Simulation summary

With TASK, we obtain for an O vacancy with extra NH, near the a-HfO$_2$/a-InGa$_3$Zn$_2$O$_8$ interface (at a depth of 0.7 Å in amorphous InGa$_3$Zn$_2$O$_8$ from interface 1) (remark: one site in one model; the passivant doesn't stay bonded at the defect; includes a wider rearrangement of the stack; the same calculation in HSE06 missed its lab check) a transition level above valence band of amorphous InGa3Zn2O8 (+4/0) of 1.32 eV. With TASK, we obtain for a-Al$_2$O$_3$/a-InGa$_3$Zn$_2$O$_8$ interface with a nearby oxygen vacancy (at a depth of 0.4 Å in amorphous Al$_2$O$_3$ from interface 2) (remark: one site in one model; one charge is only metastable; a nearby site is lower; a lower state of another sort isn't counted; includes a wider rearrangement of the stack; a lower structure may be missing; the same calculation in HSE06 missed its lab check) a transition level above valence band of amorphous InGa3Zn2O8 (+2/0) of 2.90 eV.